Computed values

We ran r2SCAN + spin-orbit coupling on hole carriers in monoclinic silicon arsenide (remark: The undoped crystal's own electrons and holes change the coefficient by 10 μV/K or more up to 10¹⁸ per cm³ at 900 K, and the second set's often at heavier doping and lower temperature too. Those values hang on the gap, and on giving electrons and holes the same relaxation time. r2SCAN usually makes a gap too narrow. HSE06 gives these bands a gap of 1.51 eV) and found that its Seebeck coefficient (1e+18 cm⁻³ doping, 300 K) is 552 uV/K, its Seebeck coefficient (1e+19 cm⁻³ doping, 300 K) is 353 uV/K, its Seebeck coefficient (1e+20 cm⁻³ doping, 300 K) is 154 uV/K and its Seebeck coefficient (1e+21 cm⁻³ doping, 300 K) is 16 uV/K.
We ran r2SCAN + spin-orbit coupling on conduction-band electrons in Y4N2Te2Se (#12) (remark: The undoped crystal's own electrons and holes change the coefficient by 10 μV/K or more up to 10¹⁸ per cm³ at 600 K and up to 10¹⁹ at 900 K, and the second set's often at heavier doping and lower temperature too. Those values hang on the gap, and on giving electrons and holes the same relaxation time. r2SCAN usually makes a gap too narrow. HSE06 gives these bands a gap of 1.05 eV) and found that its Seebeck coefficient (1e+18 cm⁻³ doping, 300 K) is -515 uV/K, its Seebeck coefficient (1e+19 cm⁻³ doping, 300 K) is -322 uV/K, its Seebeck coefficient (1e+20 cm⁻³ doping, 300 K) is -163 uV/K and its Seebeck coefficient (1e+21 cm⁻³ doping, 300 K) is -29 uV/K.
When hole carriers in HfBa2Te2S2 (#139) is calculated with HSE06 + spin-orbit coupling, the Seebeck coefficient (1e+18 cm⁻³ doping, 300 K) is 371 uV/K, the Seebeck coefficient (1e+19 cm⁻³ doping, 300 K) is 194 uV/K, the Seebeck coefficient (1e+20 cm⁻³ doping, 300 K) is 82 uV/K and the Seebeck coefficient (1e+21 cm⁻³ doping, 300 K) is 25 uV/K.
We ran HSE06 + spin-orbit coupling on conduction-band electrons in barium metatantalate (BaTa2O6) (#51) and found that its Seebeck coefficient (1e+18 cm⁻³ doping, 300 K) is -543 uV/K, its Seebeck coefficient (1e+19 cm⁻³ doping, 300 K) is -346 uV/K, its Seebeck coefficient (1e+20 cm⁻³ doping, 300 K) is -158 uV/K and its Seebeck coefficient (1e+21 cm⁻³ doping, 300 K) is -30 uV/K.
We ran r2SCAN + spin-orbit coupling on electrons in CsC2N5 (C2/c) (remark: The electrons are so heavy that they may hop rather than move in bands, which the calculation assumes) and found that its Seebeck coefficient (1e+18 cm⁻³ doping, 300 K) is -704 uV/K, its Seebeck coefficient (1e+19 cm⁻³ doping, 300 K) is -505 uV/K, its Seebeck coefficient (1e+20 cm⁻³ doping, 300 K) is -308 uV/K and its Seebeck coefficient (1e+21 cm⁻³ doping, 300 K) is -119 uV/K.
When hole carriers in As2P (#12) is calculated with r2SCAN + spin-orbit coupling (remark: The undoped crystal's own electrons and holes change the coefficient by 10 μV/K or more up to 10¹⁸ per cm³ at 900 K, and the second set's often at heavier doping and lower temperature too. Those values hang on the gap, and on giving electrons and holes the same relaxation time. r2SCAN usually makes a gap too narrow. HSE06 gives these bands a gap of 1.47 eV), the Seebeck coefficient (1e+18 cm⁻³ doping, 300 K) is 531 uV/K, the Seebeck coefficient (1e+19 cm⁻³ doping, 300 K) is 335 uV/K, the Seebeck coefficient (1e+20 cm⁻³ doping, 300 K) is 158 uV/K and the Seebeck coefficient (1e+21 cm⁻³ doping, 300 K) is 44 uV/K.
We ran r2SCAN + spin-orbit coupling on hole carriers in cesium cyclopentadienide (C5H5Cs) (#62) (remark: The holes are so heavy that they may hop rather than move in bands, which the calculation assumes) and found that its Seebeck coefficient (1e+18 cm⁻³ doping, 300 K) is 805 uV/K, its Seebeck coefficient (1e+19 cm⁻³ doping, 300 K) is 607 uV/K, its Seebeck coefficient (1e+20 cm⁻³ doping, 300 K) is 408 uV/K and its Seebeck coefficient (1e+21 cm⁻³ doping, 300 K) is 209 uV/K.
We ran r2SCAN + spin-orbit coupling on hole carriers in InPO4·H2O (#2) (remark: The holes are so heavy that they may hop rather than move in bands, which the calculation assumes) and found that its Seebeck coefficient (1e+18 cm⁻³ doping, 300 K) is 736 uV/K, its Seebeck coefficient (1e+19 cm⁻³ doping, 300 K) is 538 uV/K, its Seebeck coefficient (1e+20 cm⁻³ doping, 300 K) is 342 uV/K and its Seebeck coefficient (1e+21 cm⁻³ doping, 300 K) is 155 uV/K.
We ran r2SCAN + spin-orbit coupling on conduction-band electrons in CuBiO2 (#12) (remark: The undoped crystal's own electrons and holes change the coefficient by 10 μV/K or more up to 10¹⁸ per cm³ at 900 K, and the second set's often at heavier doping and lower temperature too. Those values hang on the gap, and on giving electrons and holes the same relaxation time. r2SCAN usually makes a gap too narrow. HSE06 gives these bands a gap of 1.86 eV) and found that its Seebeck coefficient (1e+18 cm⁻³ doping, 300 K) is -382 uV/K, its Seebeck coefficient (1e+19 cm⁻³ doping, 300 K) is -194 uV/K and its Seebeck coefficient (1e+20 cm⁻³ doping, 300 K) is -60 uV/K.
We ran HSE06 + spin-orbit coupling on conduction-band electrons in Sr3Li4Ge2N6 (#12) and found that its Seebeck coefficient (1e+18 cm⁻³ doping, 300 K) is -363 uV/K, its Seebeck coefficient (1e+19 cm⁻³ doping, 300 K) is -182 uV/K, its Seebeck coefficient (1e+20 cm⁻³ doping, 300 K) is -106 uV/K and its Seebeck coefficient (1e+21 cm⁻³ doping, 300 K) is -39 uV/K.
When hole carriers in Bi2Sr4O (#107) is calculated with r2SCAN + spin-orbit coupling (remark: The undoped crystal's own electrons and holes change the coefficient by 10 μV/K or more up to 10¹⁸ per cm³ at 900 K, and the second set's often at heavier doping and lower temperature too. Those values hang on the gap, and on giving electrons and holes the same relaxation time. r2SCAN usually makes a gap too narrow. HSE06 gives these bands a gap of 0.88 eV), the Seebeck coefficient (1e+18 cm⁻³ doping, 300 K) is 374 uV/K, the Seebeck coefficient (1e+19 cm⁻³ doping, 300 K) is 198 uV/K, the Seebeck coefficient (1e+20 cm⁻³ doping, 300 K) is 84 uV/K and the Seebeck coefficient (1e+21 cm⁻³ doping, 300 K) is 15 uV/K.
When electrons in BaGa2H2 (P-3m1) is calculated with HSE06 + spin-orbit coupling, the Seebeck coefficient (1e+18 cm⁻³ doping, 300 K) is -20 uV/K, the Seebeck coefficient (1e+19 cm⁻³ doping, 300 K) is -21 uV/K, the Seebeck coefficient (1e+20 cm⁻³ doping, 300 K) is -34 uV/K and the Seebeck coefficient (1e+21 cm⁻³ doping, 300 K) is -21 uV/K.
We ran HSE06 + spin-orbit coupling on electrons in BaAgScS3 (P21/m) and found that its Seebeck coefficient (1e+18 cm⁻³ doping, 300 K) is -447 uV/K, its Seebeck coefficient (1e+19 cm⁻³ doping, 300 K) is -254 uV/K and its Seebeck coefficient (1e+20 cm⁻³ doping, 300 K) is -95 uV/K.
We ran r2SCAN + spin-orbit coupling on conduction-band electrons in BaSiN2 (#64) and found that its Seebeck coefficient (1e+18 cm⁻³ doping, 300 K) is -622 uV/K, its Seebeck coefficient (1e+19 cm⁻³ doping, 300 K) is -425 uV/K, its Seebeck coefficient (1e+20 cm⁻³ doping, 300 K) is -237 uV/K and its Seebeck coefficient (1e+21 cm⁻³ doping, 300 K) is -92 uV/K.
When conduction-band electrons in PdLaKO3 (#12) is calculated with HSE06 + spin-orbit coupling, the Seebeck coefficient (1e+18 cm⁻³ doping, 300 K) is -575 uV/K, the Seebeck coefficient (1e+19 cm⁻³ doping, 300 K) is -377 uV/K, the Seebeck coefficient (1e+20 cm⁻³ doping, 300 K) is -186 uV/K and the Seebeck coefficient (1e+21 cm⁻³ doping, 300 K) is -49 uV/K.
We ran HSE06 + spin-orbit coupling on conduction-band electrons in Al3LaO6 (#15) and found that its Seebeck coefficient (1e+18 cm⁻³ doping, 300 K) is -389 uV/K, its Seebeck coefficient (1e+19 cm⁻³ doping, 300 K) is -193 uV/K and its Seebeck coefficient (1e+20 cm⁻³ doping, 300 K) is -68 uV/K.
When hole carriers in Cd2OTe (#122) is calculated with HSE06 + spin-orbit coupling, the Seebeck coefficient (1e+18 cm⁻³ doping, 300 K) is 651 uV/K, the Seebeck coefficient (1e+19 cm⁻³ doping, 300 K) is 454 uV/K, the Seebeck coefficient (1e+20 cm⁻³ doping, 300 K) is 265 uV/K and the Seebeck coefficient (1e+21 cm⁻³ doping, 300 K) is 100 uV/K.
When conduction-band electrons in ScY7O12 (#15) is calculated with HSE06 + spin-orbit coupling, the Seebeck coefficient (1e+18 cm⁻³ doping, 300 K) is -424 uV/K, the Seebeck coefficient (1e+19 cm⁻³ doping, 300 K) is -232 uV/K, the Seebeck coefficient (1e+20 cm⁻³ doping, 300 K) is -80 uV/K and the Seebeck coefficient (1e+21 cm⁻³ doping, 300 K) is -18 uV/K.
When conduction-band electrons in Ga4GeSb2Se (#121) is calculated with HSE06 + spin-orbit coupling, the Seebeck coefficient (1e+18 cm⁻³ doping, 300 K) is -290 uV/K, the Seebeck coefficient (1e+19 cm⁻³ doping, 300 K) is -139 uV/K and the Seebeck coefficient (1e+20 cm⁻³ doping, 300 K) is -45 uV/K.
We ran HSE06 + spin-orbit coupling on electrons in YTaO4 (P21/c) and found that its Seebeck coefficient (1e+18 cm⁻³ doping, 300 K) is -684 uV/K, its Seebeck coefficient (1e+19 cm⁻³ doping, 300 K) is -486 uV/K, its Seebeck coefficient (1e+20 cm⁻³ doping, 300 K) is -291 uV/K and its Seebeck coefficient (1e+21 cm⁻³ doping, 300 K) is -113 uV/K.
When electrons in HfSeS (P3m1) is calculated with r2SCAN + spin-orbit coupling (remark: The undoped crystal's own electrons and holes change the coefficient by 10 μV/K or more up to 10¹⁸ per cm³ at 900 K, and the second set's often at heavier doping and lower temperature too. Those values hang on the gap, and on giving electrons and holes the same relaxation time. r2SCAN usually makes a gap too narrow. HSE06 gives these bands a gap of 1.28 eV), the Seebeck coefficient (1e+18 cm⁻³ doping, 300 K) is -596 uV/K, the Seebeck coefficient (1e+19 cm⁻³ doping, 300 K) is -399 uV/K, the Seebeck coefficient (1e+20 cm⁻³ doping, 300 K) is -212 uV/K and the Seebeck coefficient (1e+21 cm⁻³ doping, 300 K) is -81 uV/K.
We ran r2SCAN + spin-orbit coupling on electrons in Cd2ZnS3 (Imm2) and found that its Seebeck coefficient (1e+18 cm⁻³ doping, 300 K) is -268 uV/K, its Seebeck coefficient (1e+19 cm⁻³ doping, 300 K) is -103 uV/K and its Seebeck coefficient (1e+20 cm⁻³ doping, 300 K) is -28 uV/K.
When hole carriers in Pd3Cs2Se4 (#69) is calculated with r2SCAN + spin-orbit coupling (remark: The undoped crystal's own electrons and holes change the coefficient by 10 μV/K or more up to 10¹⁸ per cm³ at 900 K, and the second set's often at heavier doping and lower temperature too. Those values hang on the gap, and on giving electrons and holes the same relaxation time. r2SCAN usually makes a gap too narrow. HSE06 gives these bands a gap of 1.80 eV), the Seebeck coefficient (1e+18 cm⁻³ doping, 300 K) is 657 uV/K, the Seebeck coefficient (1e+19 cm⁻³ doping, 300 K) is 458 uV/K, the Seebeck coefficient (1e+20 cm⁻³ doping, 300 K) is 263 uV/K and the Seebeck coefficient (1e+21 cm⁻³ doping, 300 K) is 84 uV/K.
We ran r2SCAN + spin-orbit coupling on holes in half-Heusler LiInSn (F-43m) (remark: The undoped crystal's own electrons and holes change the coefficient by 10 μV/K or more up to 10²⁰ per cm³ at 300 K, up to 10²⁰ at 600 K and up to 10²⁰ at 900 K, and the second set's often at heavier doping and lower temperature too. Those values, of which some even have their sign reversed, hang on the overlap, and on giving electrons and holes the same relaxation time. r2SCAN can close a real gap. HSE06 gives these bands no gap) and found that its Seebeck coefficient (1e+18 cm⁻³ doping, 300 K) is -20 uV/K, its Seebeck coefficient (1e+19 cm⁻³ doping, 300 K) is -18 uV/K, its Seebeck coefficient (1e+20 cm⁻³ doping, 300 K) is 0 uV/K and its Seebeck coefficient (1e+21 cm⁻³ doping, 300 K) is 19 uV/K.
We ran HSE06 + spin-orbit coupling on hole carriers in B1 scandium arsenide and found that its Seebeck coefficient (1e+18 cm⁻³ doping, 300 K) is -5 uV/K, its Seebeck coefficient (1e+19 cm⁻³ doping, 300 K) is -5 uV/K, its Seebeck coefficient (1e+20 cm⁻³ doping, 300 K) is -5 uV/K and its Seebeck coefficient (1e+21 cm⁻³ doping, 300 K) is 0 uV/K.
When electrons in Sr3InRhO6 (R-3c) is calculated with r2SCAN + spin-orbit coupling, the Seebeck coefficient (1e+18 cm⁻³ doping, 300 K) is -390 uV/K, the Seebeck coefficient (1e+19 cm⁻³ doping, 300 K) is -201 uV/K, the Seebeck coefficient (1e+20 cm⁻³ doping, 300 K) is -63 uV/K and the Seebeck coefficient (1e+21 cm⁻³ doping, 300 K) is 6 uV/K.
We ran r2SCAN + spin-orbit coupling on holes in BaAgNbS4 (P21/m) and found that its Seebeck coefficient (1e+18 cm⁻³ doping, 300 K) is 614 uV/K, its Seebeck coefficient (1e+19 cm⁻³ doping, 300 K) is 416 uV/K, its Seebeck coefficient (1e+20 cm⁻³ doping, 300 K) is 227 uV/K and its Seebeck coefficient (1e+21 cm⁻³ doping, 300 K) is 86 uV/K.
We ran HSE06 + spin-orbit coupling on conduction-band electrons in ordered Na0.25Li0.75NH2 (#82) and found that its Seebeck coefficient (1e+18 cm⁻³ doping, 300 K) is -419 uV/K, its Seebeck coefficient (1e+19 cm⁻³ doping, 300 K) is -227 uV/K and its Seebeck coefficient (1e+20 cm⁻³ doping, 300 K) is -76 uV/K.
We ran r2SCAN + spin-orbit coupling on conduction-band electrons in ordered PbZr0.6Ti0.4O3 (#35) and found that its Seebeck coefficient (1e+18 cm⁻³ doping, 300 K) is -579 uV/K, its Seebeck coefficient (1e+19 cm⁻³ doping, 300 K) is -381 uV/K, its Seebeck coefficient (1e+20 cm⁻³ doping, 300 K) is -188 uV/K and its Seebeck coefficient (1e+21 cm⁻³ doping, 300 K) is -51 uV/K.
We ran r2SCAN + spin-orbit coupling on hole carriers in Ga2CuAsTe2 (#119) (remark: The undoped crystal's own electrons and holes change the coefficient by 10 μV/K or more up to 10¹⁹ per cm³ at 600 K and up to 10¹⁹ at 900 K, and the second set's often at heavier doping and lower temperature too. Those values, of which some even have their sign reversed, hang on the gap, and on giving electrons and holes the same relaxation time. r2SCAN usually makes a gap too narrow. HSE06 gives these bands a gap of 0.77 eV) and found that its Seebeck coefficient (1e+18 cm⁻³ doping, 300 K) is 359 uV/K, its Seebeck coefficient (1e+19 cm⁻³ doping, 300 K) is 203 uV/K, its Seebeck coefficient (1e+20 cm⁻³ doping, 300 K) is 99 uV/K and its Seebeck coefficient (1e+21 cm⁻³ doping, 300 K) is 41 uV/K.
When conduction-band electrons in Sc2SeS2 (#71) is calculated with HSE06 + spin-orbit coupling, the Seebeck coefficient (1e+18 cm⁻³ doping, 300 K) is -435 uV/K, the Seebeck coefficient (1e+19 cm⁻³ doping, 300 K) is -244 uV/K, the Seebeck coefficient (1e+20 cm⁻³ doping, 300 K) is -111 uV/K and the Seebeck coefficient (1e+21 cm⁻³ doping, 300 K) is -66 uV/K.
When hole carriers in magnesium orthogermanate (Mg2GeO4) (#227) is calculated with r2SCAN + spin-orbit coupling, the Seebeck coefficient (1e+18 cm⁻³ doping, 300 K) is 759 uV/K, the Seebeck coefficient (1e+19 cm⁻³ doping, 300 K) is 560 uV/K, the Seebeck coefficient (1e+20 cm⁻³ doping, 300 K) is 364 uV/K and the Seebeck coefficient (1e+21 cm⁻³ doping, 300 K) is 176 uV/K.